{"formula": "non-crystalline InGaZnO₄", "case": "O atom (neighbours Ga at 1.89 Å (which has 4 O), Zn at 2.11 Å (5 O), In at 2.15 Å (5 O), In at 2.54 Å (6 O); 2.41 Å from the defect) at interstitial H (charge -1; as H on metal; nearest metals Zn at 1.8 Å, Ga at 1.8 Å, In at 2.1 Å, In at 2.7 Å and Zn at 3.1 Å)", "xc": "r2SCAN ΔSCF", "remark": "not checked against measurements; a learned potential made the glass; usually not the lowest form at this charge; without the cell's charged background, about 0.2 eV higher per unit of positive charge", "core-level O 1s binding-energy shift (relative to its element's mean in the defect-free film) [eV]": -0.76}